tetragonal MoSi$_2$ (space group #139), $\mathrm{Sn_{Mo}}$ by RPBE (remark: not checked against measurements; may not be converged with the cell's size) → formation energy relative to the most stable Sn site in the extreme Mo-rich limit, where a native defect has zero formation energy 7.21 eV, formation energy relative to the most stable Sn site in the extreme Si-rich limit, where a native defect has zero formation energy 0.00 eV, relative formation energy of Sn (most stable site = 0) at chemical potentials midway between the two limits 3.19 eV